r²SCAN predicts that monoclinic NbTaSnO6 (space group #8) has a Nb–O nearest-neighbor distance of 1.78 Å, a Ta–O nearest-neighbor distance of 1.86 Å and a Sn–O nearest-neighbor distance of 2.18 Å.

r²SCAN gives hexagonal Mn3SrGe2 (space group #194) a ρλ product along the least favorable axis of 28.6 ×10⁻¹⁶ Ω m² and a transport spin polarization of 58 %.

r²SCAN+rVV10 gives monoclinic CrAsS4 (space group #12) an atomic volume of 19 Å^3/atom.

r²SCAN gives orthorhombic Ga5Au2Ca (space group #71) an average QTAIM charge of Ca of 1.45 e, an average QTAIM charge of Au of -1.18 e and an average QTAIM charge of Ga of 0.18 e.

r²SCAN gives rhombohedral ZnCu3K2F12 (space group #166) an atomic volume of 14 Å^3/atom.

r²SCAN gives orthorhombic Al2CuSr2 (space group #71) (remark: metallic, and in good metals electrons carry most of the heat) a B/G of 1.58, a longitudinal sound velocity of 4.28 km/s, a speed of sound (transverse waves) of 2.51 km/s, an average sound velocity of 2.78 km/s, a ΘD of 278 K and a minimum lattice contribution to the thermal conductivity of 0.59 W/m·K.

r²SCAN+rVV10 predicts that orthorhombic AlNaCs2Sb2 (space group #72) has a hole eff. mass (a direction) of 1.1 mₑ, a hole effective mass along c of 1.3 mₑ and a hole effective mass along the b axis of 6.9 mₑ.

r²SCAN gives hexagonal SnPt2Sc4 (space group #194) an electric field gradient Vzz at Sn of 21.4 ×10²¹ V/m² and a η of the EFG at Sn of 0.00.